First-principles data

r2SCAN+U predicts that NiPdO2 (nickel palladium oxide) (space group I4122, no. 98) (temperature: 300) has a r2SCAN+U BTE 4ph share of heat-carrying phonon scattering at T = 300 K of 23.7 % and a thermal-conductivity-weighted median phonon mean free path Λ_50 at 300 K (Boltzmann transport, r2SCAN with Hubbard U) of 96.0 nm.

r2SCAN+U predicts that BaCu30O16 (barium copper oxide) (space group C222, no. 21) (temperature: 300) has a r2SCAN+U BTE 4ph share of heat-carrying phonon scattering at T = 300 K of 18.5 % and a thermal-conductivity-weighted median phonon mean free path Λ_50 at 300 K (Boltzmann transport, r2SCAN with Hubbard U) of 2.6 nm.

r2SCAN+U gives MgNiPt2O6 (magnesium nickel platinum oxide) (space group R3, no. 146) (temperature: 300) a r2SCAN+U BTE 4ph share of heat-carrying phonon scattering at T = 300 K of 2.2 % and a thermal-conductivity-weighted median phonon mean free path Λ_50 at 300 K (Boltzmann transport, r2SCAN with Hubbard U) of 162.8 nm.

r2SCAN+U predicts that Mg4VO5 (magnesium vanadium oxide) (space group R-3m, no. 166) (temperature: 300) has a r2SCAN+U BTE 4ph share of heat-carrying phonon scattering at T = 300 K of 8.4 %, a thermal-conductivity-weighted median phonon mean free path Λ_50 at 300 K (Boltzmann transport, r2SCAN with Hubbard U) of 25.8 nm and an increase in κ_L for isotopically pure versus natural material at 300 K in r2SCAN+U of 9.2 %.

r2SCAN+U predicts that W2V2BiTbO12 (space group P21, no. 4) (temperature: 300) has a r2SCAN+U BTE 4ph share of heat-carrying phonon scattering at T = 300 K of 7.1 % and a thermal-conductivity-weighted median phonon mean free path Λ_50 at 300 K (Boltzmann transport, r2SCAN with Hubbard U) of 41.9 nm.

r2SCAN+U predicts that FeAlF5 (iron aluminum fluoride) (space group Cmcm, no. 63) (temperature: 300) has a r2SCAN+U BTE 4ph share of heat-carrying phonon scattering at T = 300 K of 19.5 % and a thermal-conductivity-weighted median phonon mean free path Λ_50 at 300 K (Boltzmann transport, r2SCAN with Hubbard U) of 3.3 nm.

r2SCAN+U gives BaCo2Mn2O8 (barium cobalt manganese oxide) (space group C2/m, no. 12) (temperature: 300) a r2SCAN+U BTE 4ph share of heat-carrying phonon scattering at T = 300 K of 6.0 % and a thermal-conductivity-weighted median phonon mean free path Λ_50 at 300 K (Boltzmann transport, r2SCAN with Hubbard U) of 39.6 nm.

r2SCAN+U gives rock salt NiO (temperature: 300) a r2SCAN+U BTE 4ph share of heat-carrying phonon scattering at T = 300 K of 9.0 % and a thermal-conductivity-weighted median phonon mean free path Λ_50 at 300 K (Boltzmann transport, r2SCAN with Hubbard U) of 161.1 nm.

r2SCAN+U+rVV10 gives MnTi3Cl8 (space group P-3m1) (temperature: 300) a r2SCAN+U BTE 4ph share of heat-carrying phonon scattering at T = 300 K of 11.0 % and a thermal-conductivity-weighted median phonon mean free path Λ_50 at 300 K (Boltzmann transport, r2SCAN with Hubbard U) of 23.1 nm.

r2SCAN+U predicts that NiTe2O5 (space group Pnma, no. 62) (temperature: 300) has a r2SCAN+U BTE 4ph share of heat-carrying phonon scattering at T = 300 K of 11.1 % and a thermal-conductivity-weighted median phonon mean free path Λ_50 at 300 K (Boltzmann transport, r2SCAN with Hubbard U) of 30.7 nm.

r2SCAN+U gives MgNi3O4 (magnesium nickel oxide) (space group Pm-3m, no. 221) (temperature: 300, grain: 20) a r2SCAN+U BTE 4ph share of heat-carrying phonon scattering at T = 300 K of 6.2 % and a thermal-conductivity-weighted median phonon mean free path Λ_50 at 300 K (Boltzmann transport, r2SCAN with Hubbard U) of 453.7 nm.

r2SCAN+U+rVV10 predicts that Co2(TeO3)Cl2 (space group P21/m) has a r2SCAN+U BTE 4ph share of heat-carrying phonon scattering at T = 300 K of 11.0 % and a thermal-conductivity-weighted median phonon mean free path Λ_50 at 300 K (Boltzmann transport, r2SCAN with Hubbard U) of 24.7 nm.

r2SCAN+U gives FeAl(BO3)2 (space group R-3) (temperature: 300) a r2SCAN+U BTE 4ph share of heat-carrying phonon scattering at T = 300 K of 3.3 % and a thermal-conductivity-weighted median phonon mean free path Λ_50 at 300 K (Boltzmann transport, r2SCAN with Hubbard U) of 45.6 nm.

r2SCAN+U predicts that WMoO4 (tungsten molybdenum oxide) (space group Cmmm, no. 65) (temperature: 300) has a r2SCAN+U BTE 4ph share of heat-carrying phonon scattering at T = 300 K of 3.2 % and a thermal-conductivity-weighted median phonon mean free path Λ_50 at 300 K (Boltzmann transport, r2SCAN with Hubbard U) of 72.4 nm.

r2SCAN+U predicts that RaCu2O4 (radium copper oxide) (space group P4/mnc, no. 128) has a r2SCAN+U BTE 4ph share of heat-carrying phonon scattering at T = 300 K of 15.6 %.

r2SCAN+U predicts that CoMnCr4O8 (cobalt manganese chromium oxide) (space group F-43m, no. 216) (temperature: 300) has a r2SCAN+U BTE 4ph share of heat-carrying phonon scattering at T = 300 K of 3.0 % and a thermal-conductivity-weighted median phonon mean free path Λ_50 at 300 K (Boltzmann transport, r2SCAN with Hubbard U) of 178.3 nm.

r2SCAN+U+rVV10 predicts that NiGa2O4 (space group Imma) (temperature: 300) has a r2SCAN+U BTE 4ph share of heat-carrying phonon scattering at T = 300 K of 3.1 % and a thermal-conductivity-weighted median phonon mean free path Λ_50 at 300 K (Boltzmann transport, r2SCAN with Hubbard U) of 234.4 nm.

r2SCAN+U gives Mg2VO3 (magnesium vanadium oxide) (space group P-3m1, no. 164) (temperature: 300) a r2SCAN+U BTE 4ph share of heat-carrying phonon scattering at T = 300 K of 9.4 %, a thermal-conductivity-weighted median phonon mean free path Λ_50 at 300 K (Boltzmann transport, r2SCAN with Hubbard U) of 27.2 nm and an increase in κ_L for isotopically pure versus natural material at 300 K in r2SCAN+U of 7.7 %.

r2SCAN+U predicts that Ca2Co11O22 (calcium cobalt oxide) (space group P-1, no. 2) (temperature: 300) has a r2SCAN+U BTE 4ph share of heat-carrying phonon scattering at T = 300 K of 3.7 % and a thermal-conductivity-weighted median phonon mean free path Λ_50 at 300 K (Boltzmann transport, r2SCAN with Hubbard U) of 37.3 nm.

r2SCAN+U predicts that MoBO4 (space group I41/amd, no. 141) (temperature: 300) has a r2SCAN+U BTE 4ph share of heat-carrying phonon scattering at T = 300 K of 3.3 % and a thermal-conductivity-weighted median phonon mean free path Λ_50 at 300 K (Boltzmann transport, r2SCAN with Hubbard U) of 115.6 nm.

r2SCAN+U predicts that TiTa2O6 (titanium tantalum oxide) (space group P42/mnm, no. 136) (temperature: 300) has a r2SCAN+U BTE 4ph share of heat-carrying phonon scattering at T = 300 K of 7.1 % and a thermal-conductivity-weighted median phonon mean free path Λ_50 at 300 K (Boltzmann transport, r2SCAN with Hubbard U) of 35.7 nm.

r2SCAN+U gives CuPdO2 (copper palladium oxide) (space group I4122, no. 98) (temperature: 300) a r2SCAN+U BTE 4ph share of heat-carrying phonon scattering at T = 300 K of 10.7 %, a thermal-conductivity-weighted median phonon mean free path Λ_50 at 300 K (Boltzmann transport, r2SCAN with Hubbard U) of 188.1 nm and an increase in κ_L for isotopically pure versus natural material at 300 K in r2SCAN+U of 6.5 %.

r2SCAN+U gives Mg4NiO5 (magnesium nickel oxide) (space group R-3m, no. 166) (temperature: 300) a r2SCAN+U BTE 4ph share of heat-carrying phonon scattering at T = 300 K of 7.4 %, a thermal-conductivity-weighted median phonon mean free path Λ_50 at 300 K (Boltzmann transport, r2SCAN with Hubbard U) of 22.3 nm and an increase in κ_L for isotopically pure versus natural material at 300 K in r2SCAN+U of 8.3 %.

r2SCAN+U gives K2NiO2 (potassium nickel oxide) (space group I4/mmm, no. 139) (temperature: 300) a r2SCAN+U BTE 4ph share of heat-carrying phonon scattering at T = 300 K of 20.0 % and a thermal-conductivity-weighted median phonon mean free path Λ_50 at 300 K (Boltzmann transport, r2SCAN with Hubbard U) of 11.5 nm.

r2SCAN+U gives Mg6VO7 (magnesium vanadium oxide) (space group R-3, no. 148) (temperature: 300, grain: 20) a r2SCAN+U BTE 4ph share of heat-carrying phonon scattering at T = 300 K of 6.3 % and a thermal-conductivity-weighted median phonon mean free path Λ_50 at 300 K (Boltzmann transport, r2SCAN with Hubbard U) of 49.6 nm.

r2SCAN+U gives 2H delafossite CrCuO2 (temperature: 300) a r2SCAN+U BTE 4ph share of heat-carrying phonon scattering at T = 300 K of 15.4 % and a thermal-conductivity-weighted median phonon mean free path Λ_50 at 300 K (Boltzmann transport, r2SCAN with Hubbard U) of 119.0 nm.

r2SCAN+U predicts that Cs2Ni2W3O12 (cesium nickel tungsten oxide) (space group P213, no. 198) (temperature: 300) has a r2SCAN+U BTE 4ph share of heat-carrying phonon scattering at T = 300 K of 27.0 % and a thermal-conductivity-weighted median phonon mean free path Λ_50 at 300 K (Boltzmann transport, r2SCAN with Hubbard U) of 18.4 nm.

r2SCAN+U gives CuO (copper oxide) (space group P42/mmc, no. 131) (temperature: 300) a r2SCAN+U BTE 4ph share of heat-carrying phonon scattering at T = 300 K of 9.0 %, a thermal-conductivity-weighted median phonon mean free path Λ_50 at 300 K (Boltzmann transport, r2SCAN with Hubbard U) of 83.2 nm and an increase in κ_L for isotopically pure versus natural material at 300 K in r2SCAN+U of 3.0 %.

r2SCAN+U predicts that NiPtO3 (nickel platinum oxide) (space group R3c, no. 161) (temperature: 300) has a r2SCAN+U BTE 4ph share of heat-carrying phonon scattering at T = 300 K of 2.3 % and a thermal-conductivity-weighted median phonon mean free path Λ_50 at 300 K (Boltzmann transport, r2SCAN with Hubbard U) of 243.9 nm.

r2SCAN+U predicts that BiMnAuO5 (bismuth manganese gold oxide) (space group Pbam, no. 55) (temperature: 300) has a r2SCAN+U BTE 4ph share of heat-carrying phonon scattering at T = 300 K of 7.4 % and a thermal-conductivity-weighted median phonon mean free path Λ_50 at 300 K (Boltzmann transport, r2SCAN with Hubbard U) of 20.6 nm.

r2SCAN+U gives ilmenite-type NiMnO3 (space group R-3) (temperature: 300) a r2SCAN+U BTE 4ph share of heat-carrying phonon scattering at T = 300 K of 4.0 % and a thermal-conductivity-weighted median phonon mean free path Λ_50 at 300 K (Boltzmann transport, r2SCAN with Hubbard U) of 96.7 nm.

r2SCAN+U gives Mg3NiO4 (magnesium nickel oxide) (space group R-3m, no. 166) (temperature: 300) a r2SCAN+U BTE 4ph share of heat-carrying phonon scattering at T = 300 K of 6.8 %, a thermal-conductivity-weighted median phonon mean free path Λ_50 at 300 K (Boltzmann transport, r2SCAN with Hubbard U) of 27.5 nm and an increase in κ_L for isotopically pure versus natural material at 300 K in r2SCAN+U of 7.4 %.